DFT (PBEsol) predicts that an atomically thin sheet of Se2 Sn1 Te2 Zr1 (uniaxial ε = +2.4% along the shortest lattice translation) has a workfunction of 5.46 eV.
HSE06 hybrid DFT gives an atomically thin sheet of Cu1 Ga1 Se1 Te1 (remark: doubtful: this k-mesh is coarse for a metal) a workfunction of 4.92 eV.